Computed values

Cu1 Ru1 W1 (space group I4mm, No. 107), -1% equibiaxial strain in (110)
functional: MACE-MPA-0 (machine-learned potential)
mean atomic volume: 13.6 A^3/atom